Computed values

HSE run on extra H atom at an interstitial site in a stack of monoclinic HfO2(010) between TiN(001) electrodes, in monoclinic HfO2, 4.2 Å from the outermost electrode plane at interface 1, 9.4×10¹³ cm⁻² (remark: one site in one model; includes another atom's leaving its site) finished: ΔN_Bader of the electrode due to the defect (positive for electrons gained) = -0.43, shortest bond length of the H atom, to Hf = 1.97 Å, Bader charge of the H atom = -0.58 e
LAK run on Y on Zr's site in a stack of monoclinic ZrO2(010) between TiN(001) electrodes with 5.5 more O per nm², interface 1, 2.9 Å from the electrode's outer plane, site bound to 7 O, 9.2×10¹³ /cm² (remark: one site in one model) finished: ΔN_Bader of the electrode due to the defect (positive for electrons gained) = -0.41, Bader charge of the Y atom = 2.27 e